First-principles data

Crystal, System, Functional, Remark, "Core-level O 1s binding energy (from the Fermi level, calibrated to one measured line) [eV]"
bare TiN(100) surface, "O atom (bonded to C, and to Ti of the surface) of intact adsorbed butanal, surface coverage 0.86 nm⁻²", PBEsol ΔSCF on r2SCAN+rVV10 geometries, "its lab check passed, but had no case like this", 530.62